Q: What does LDA give for an Ag$_8$In$_2$Sn(110) slab (space group C2/m) (t$_{film}$ = 8.1 Å) (remark: doubtful: it includes the strain energy of another functional's geometry)?
A: The specific surface energy is 1.1 J/m².